Calculated properties

When an O atom (bonded to 2 In and 1 Zn at 1.87 to 2.24 Å) in underdense amorphous InGaZnO<sub>4</sub> of density 4.75 g/cm³ (quenched sample no. 8, free of defects) is calculated with LAK on r²SCAN geometries (remark: such values missed their lab check; a learned potential made the glass), the ¹⁷O quadrupolar coupling constant C_Q is 4.15 MHz.
When the band of the O-H stretch of hydrogen-bonded OH2 bonded to Al (the highest in wavenumber of 6 such; one mode per cell) on AlN(0001), with OH on three in four of the top Al atoms and H2O on the rest (1.0 nm² cell) is calculated with PBEsol (remark: the slab has an unscreened polarization field), the average length of the stretching bonds is 1.010 Å.
We ran rev-vdW-DF2//r²SCAN+rVV10 on the reaction OctSH → C8H17S* + H* (by S-H scission, on the surface's metal atoms; OctSH = 1-octanethiol) on bare (100) face of TiN (A = 1.78 nm² per cell) (remark: not checked against measurements) and found that its E(adsorbed products) − E(separated reactants), with the surface annealed is -1.50 eV.
When the etch step CH2F2(g) → CH2F (on 1 Hf and 1 O) + F (on 2 Hf) (CH2F2 breaking its C-F bond) on adsorbate-free m-HfO<sub>2</sub>(001) (surface area of 1.06 nm² per cell) is calculated with ωB97M-V//r²SCAN+rVV10 (remark: not checked against measurements; the surface is metastable, as it has a lower form), the E<sub>a</sub> from the adsorbed state is 1.16 eV, the TS energy relative to separated reactants is 0.34 eV and the reverse activation barrier, E<sub>a</sub>,rev is 3.84 eV.
We ran scalar-relativistic r²SCAN on an isolated neutral La–W atom pair (for the lowest-energy unrestricted determinant found) and found that its ⟨S**2⟩ at r = 1.5 Å is 0.75, its ⟨S**2⟩ at r = 1.6 Å is 0.75, its ⟨S**2⟩ at r = 1.8 Å is 1.51, its ⟨S**2⟩ at r = 2 Å is 1.77 and its ⟨S**2⟩ at r = 2.2 Å is 3.90.
When gaseous In(iPr-fmd)2 (name: bis(N,N'-diisopropylformamidinato)indium) is calculated with binary-encounter-Bethe (BEB) theory on Hartree-Fock orbitals with an ωB97M-V threshold (remark: not checked against measurements), the ionization rate constant K<sub>iz</sub> for Maxwellian electrons at T<sub>e</sub> = 2 eV is 1.7e-15 m³/s, the ionization rate constant K<sub>iz</sub> for Maxwellian electrons at T<sub>e</sub> = 3 eV is 1e-14 m³/s, the ionization rate constant K<sub>iz</sub> for Maxwellian electrons at T<sub>e</sub> = 5 eV is 6.1e-14 m³/s and the ionization rate constant K<sub>iz</sub> for Maxwellian electrons at T<sub>e</sub> = 10 eV is 3.1e-13 m³/s.
When charge-compensated Sm-doped tetragonal ZrO<sub>2</sub> (P42/nmc) with Sm on 18.8% of cation sites and vacancies on 4.69% of O sites (fully relaxed Zr<sub>26</sub>Sm<sub>6</sub>O<sub>61</sub> supercell, one special quasi-random structure) is calculated with r²SCAN (remark: not checked against measurements; the tetragonal cell is distorted, and is tetragonal only on average; nearer to cubic than to tetragonal), the shortest edge length of the pseudo-cubic unit cell is 5.185 Å, the pseudocubic lattice parameter b<sub>pc</sub>, with a<sub>pc</sub> ≤ b<sub>pc</sub> ≤ c<sub>pc</sub> is 5.192 Å and the longest pseudocubic lattice parameter is 5.197 Å.
When the gas-phase dissociative electron attachment e⁻ + AlMe2(NiPr2) → AlMe(NiPr2)⁻ + CH3 is calculated with PBE0-D3(BJ)//ωB97X-D3(BJ) (remark: not checked against measurements), the thermochemical threshold E<sub>th</sub>(0 K) is 2.53 eV.
When the ligand transfer F* + CCl4 → Cl* + CFCl3, which hands Cl to a top Al atom (originally bonded to 3 O and 3 F) on fluorinated α-Al2O3(0001), with 15.3 F per nm² (1.37 nm² cell) is calculated with r²SCAN+rVV10 (remark: not checked against measurements; a surface atom is also pulled from its site), the reaction energy before product desorption, relative to the separated reactants is 2.24 eV.
We ran RPBE//r²SCAN+rVV10 on the reaction C (second layer) + Si (top layer) → C (top layer) + Si (second layer) (direct exchange between the top two layers; the two bonded atoms swap places directly, with no adatom or vacancy to help) on H-terminated Si(001)-(2×1) under −3.0% in-plane strain (A = 2.22 nm² per surface cell) (remark: not checked against measurements) and found that its activation energy is 3.03 eV and its barrier for the reverse reaction is 3.26 eV.
When the reaction Al-O + HF → Al-F + H-O of one molecule with one Al-O bond in Al<sub>2</sub>SiO<sub>5</sub> (amorphous) (one representative bond, d(Al–O) = 1.8 Å, forming ∠Al–O–Al = 123° and 127°, attacked Al bound to 4 O, leaving O to 3 Al) is calculated with r²SCAN+rVV10 (remark: this method missed its lab check on reaction energies; a learned potential made the glass; other bonds change too; the search is unsure in glasses with a metal; the molecule falls apart with no barrier; the attacked bond doesn't fully break), the energy change on reaction, starting from the free gas and the gas-free glass (negative when favoured) is 0.00 eV.
When Sc<sub>2</sub>RuIn intermetallic in P4/mmm, no. 123 (single-crystalline, (110) top surface, I ∥ [1-10], specularity parameter p = 0 at all surfaces) is calculated with r²SCAN + a Boltzmann size-effect model (remark: not checked against measurements; its bulk resistivity comes from a calculation that missed its lab check), the resistivity of a 5 nm wide square wire at 295 K is 71.8 μΩ cm, the resistivity of a 10 nm wide square wire at 295 K is 44.4 μΩ cm and the resistivity of a 20 nm wide square wire at 295 K is 30.4 μΩ cm.
We ran ωB97M-V//ωB97X-D3(BJ) on the appearance of O⁺ from gaseous OCH<sub>2</sub>CF<sub>3</sub> under electron impact (co-products: CF<sub>3</sub>CH<sub>2</sub> + 2 e⁻) (parent molecule: 2,2,2-trifluoroethoxyl radical) (remark: not checked against measurements; unsure, as CCSD(T) disagrees) and found that its thermochemical threshold E<sub>th</sub>(0 K) is 17.74 eV.
We ran HSE06 on r²SCAN geometries on an O atom (bonded to 4 In; to 3 In without the defect; 2.52 Å from the defect) at interstitial H (charge -1; as H on metal; nearest metals In at 1.9 Å, In at 2.0 Å, Ga at 3.0 Å, In at 3.1 Å and In at 3.4 Å) in amorphous In-Ga oxide (In:Ga = 3:1) (remark: such values missed their lab check; a learned potential made the glass; usually not the lowest form at this charge; includes a lasting rearrangement of the glass; the sign means little, as η is near 1) and found that its ¹⁷O quadrupolar coupling constant C_Q is 3.35 MHz.
We ran LAK on r²SCAN geometries on an O atom (bonded to 1 In and 3 Zn at 1.93 to 2.13 Å) in amorphous 1:1:4 indium-gallium-zinc oxide (quenched sample no. 2, free of defects) (remark: such values missed their lab check; a learned potential made the glass) and found that its ¹⁷O quadrupolar coupling constant C_Q is 2.46 MHz.
We ran a collision-limit estimate on r²SCAN-D4//PBE0-D3(BJ) on the gas-phase reaction Ru(OAc)2 → Ru(OAc) + OAc (remark: not checked against measurements) and found that its log10 of the upper-bound first-order rate constant (s⁻¹) in the high-pressure limit at 200 °C is -27.9, its log10 of the upper-bound first-order rate constant (s⁻¹) in the high-pressure limit at 300 °C is -19.4 and its log10 of the upper-bound first-order rate constant (s⁻¹) in the high-pressure limit at 400 °C is -13.5.